DFT results

Compound & Space group & System & Functional & Remark & CBM depth below vacuum [eV] \\
\hline
PtSSe & - & sheet & HSE06@PBE & doubtful & 4.0 \\
BiSb$_{3}$Te$_{6}$ & - & isolated sheet & PBE & - & 4.2 \\
(11$\bar{2}$0) B$_{2}$NP surface & R3m, rhombohedral & 8.7 Å thick layer & HSE06 & - & 4.2 \\
ZnGeBr6 & R3 & sheet, 1 layer & HSE06@PBE & - & 5.3 \\
(010) γ-aluminum hydride surface & - & 11.0 Å thick layer & HSE06@PBE & - & 3.0 \\
(010) Sb$_{2}$SeTe$_{2}$ surface & C2/m, monoclinic & 4.2 Å thick layer & PBEsol & - & 3.6 \\
cadmium bromide (CdBr$_{2}$) & - & substitutional gold impurity at the cadmium site (AuCd) in a sheet, sublattice concentration 1/12 & HSE06 & - & 5.5 \\
(110) ordered Sc$_{0.6}$Ga$_{0.4}$N surface & I4/mmm, tetragonal & 4.4 Å thick layer & LDA & - & 3.7 \\